Simulation summary

[RPBE//r²SCAN+rVV10] (101)-oriented anatase TiO2 with a clean surface, reaction Hf(NMe2)3* → Hf(NMe2)2* + NMe2* (further dissociation; following Hf(NMe2)4 → Hf(NMe2)3* + NMe2*; the grafted Hf is bonded to three O of the surface), in-plane supercell area 1.16 nm² (remark: not checked against measurements): activation barrier = 2.17 eV, reverse barrier = 1.79 eV, overall barrier (largest rise from any state to a later one) = 2.53 eV
[rev-vdW-DF2//r²SCAN+rVV10] a-HfO2 slab with 6.7 surface OH per nm², reaction MoO2Br2 → MoO2Br* + Br*, in-plane cell area 1.19 nm² (remark: r2SCAN+rVV10 missed its lab check on barriers; a lower path may exist; one patch of a glass that a learned potential made; other bonds change too; the saddle may be that of another motion): activation barrier (from the adsorbed state) = 0.52 eV, transition-state energy (relative to the separated reactants) = -1.04 eV
[r²SCAN+rVV10] bare α-quartz SiO2(0001), closed by siloxane bridges, etch step (*O)4Si + H2O(g) → (*O)3Si(OH) + *OH (H2O breaking the Si-O back bond), 1.44 nm² cell (remark: this method missed its lab check on barriers; a higher saddle may lie on the way): activation barrier (from the adsorbed state) = 2.40 eV, transition-state energy (relative to the separated reactants) = 2.20 eV, reverse barrier (from an intermediate) = 0.59 eV
[rev-vdW-DF2//r²SCAN+rVV10] NH2/NH-terminated amorphous Si3N4 (4.3 NH2/nm², 4.3 NH/nm²), reaction [C5H8O2]H* + RuO4 → [C5H8O2]ORuO2(OH)* at a full inhibitor layer of pivalic acid (bound by tBuCOOH + NH2* → C5H9O2* + NH3; 3.4 per nm²), in-plane cell area 1.16 nm² (remark: not checked against measurements; an unconfirmed saddle; its edge-sharing tetrahedra may be unusually reactive; its electronic state is in doubt; one patch of a glass that a learned potential made; the slab has a lower form): activation barrier (from the adsorbed state) = 1.26 eV
[RPBE//r²SCAN+rVV10] hydroxylated wurtzite ZnO(0001), with 5.6 bridging OH per nm², reaction OH* + aniline → NHPh* + H2O (surface group's replacement), 1.08 nm² cell (remark: not checked against measurements; a more strongly bound state lies off this path; the polar slab has an unscreened field; the product isn't quite the equation's): activation barrier (from the adsorbed state) = 0.46 eV, overall barrier (largest rise from any state to a later one, desorption included) = 1.40 eV
[rev-vdW-DF2//r²SCAN+rVV10] Si(001)-(2×1)-H surface, reaction SiHCl(g) + H* → SiH2Cl* (insertion in a surface bond) at a surface Si atom, in-plane supercell area 2.36 nm² (remark: not checked against measurements): activation barrier (from the adsorbed state) = 0.19 eV, transition-state energy (relative to the separated reactants) = -0.62 eV, reverse barrier = 1.63 eV
[HSE06-D3(BJ)//r²SCAN+rVV10] otherwise H-terminated 4H-SiC(000-1) with bilayer steps, reaction Cl* + H* → HCl(g) (recombinative desorption) at two neighbouring atoms of a step's edge (Si-Cl and Si-H), in-plane supercell area 2.62 nm² (remark: r2SCAN+rVV10 missed its lab check on barriers; a spin crossing wasn't calculated; no saddle was found): activation barrier = 4.32 eV
[rev-vdW-DF2//r²SCAN+rVV10] hydroxylated monoclinic ZrO2(-111) with 4.5 bridging OH nm⁻², reaction O-H* + Hf(MeCp)2Me2 → O-Hf(MeCp)2Me* + CH4 (Hf(MeCp)2Me2 = dimethylbis(methylcyclopentadienyl)hafnium), in-plane cell area 1.33 nm² (remark: r2SCAN+rVV10 missed its lab check on barriers; a lower path may exist): activation barrier (from the adsorbed state) = 0.49 eV, transition-state energy (relative to the separated reactants) = -0.43 eV
[rev-vdW-DF2//r²SCAN+rVV10] bare bixbyite In2O3(111), reaction Hf(NMe2)4 → Hf(NMe2)3* + NMe2* (dissociative adsorption), in-plane supercell area 1.78 nm² (remark: r2SCAN+rVV10 missed its lab check on barriers; a higher saddle may lie on the way; the saddle covers only a later part of the step): activation barrier (from the adsorbed state) = 0.73 eV, transition-state energy (relative to the separated reactants) = -1.90 eV, overall barrier (largest rise from any state to a later one) = 0.73 eV
[rev-vdW-DF2//r²SCAN+rVV10] bare C54-phase TiSi2(001), reaction Mo(CO)6 → Mo(CO)5* + CO* (with further changes of bonds), in-plane cell area 1.57 nm² (remark: r2SCAN+rVV10 missed its lab check on barriers; includes a rearrangement of the surface; other bonds change too; the adsorbed molecule has a nearly broken bond; the slab has a lower form): activation barrier (from the adsorbed state) = 0.38 eV
[ωB97M-V//r²SCAN+rVV10] H-terminated GaN(0001) apart from the reaction site, reaction NH3(g) + C2H5* → NH2* + C2H6(g) (exchange with a surface group; the molecule's H atom bonds to the surface group's C atom, and the rest of the molecule stays on the surface) at a surface Ga atom, θ(H) = 3/4, H adsorbed on a neighbouring Ga atom, in-plane cell area 1.05 nm² (remark: not checked against measurements): activation barrier (from the adsorbed state) = 2.03 eV, transition-state energy (relative to the separated reactants) = 0.09 eV, reverse barrier (from the adsorbed products) = 1.19 eV
[r²SCAN+rVV10] clean (110) face of GaAs, reaction PH3(g) → PH2* + H* (dissociative adsorption; PH2 goes to the Ga atom and H to the As atom) at two top atoms that surface each other across a trough (bare Ga and bare As), in-plane supercell area 1.35 nm² (remark: this method missed its lab check on barriers): activation barrier (from the adsorbed state) = 0.67 eV, transition-state energy (relative to the separated reactants) = -0.15 eV, reverse barrier = 0.13 eV